Simulation summary

Ti2CoS4 (space group C2/m, monoclinic) by r²SCAN → formation energy -1.34 eV/atom